Compound	System	Method	Remark	q for all E_F within the Si band gap [e]
Si dangling bond with two Si back bonds and one O back bond near the Si(001)/HfSiO₄ interface after F addition	depth 0.6 Å in the Si, lower (001) face against HfSiO₄, interface 2	HISS	one site in one model; shallow levels aren't counted; a lower structure may be missing	0.00
a Si vacancy with added 4 H near the interface of SiO2 on Si(001) (model 2)	2.7 Å into the Si from interface 1	HISS	one site in one model; shallow levels aren't counted	0.00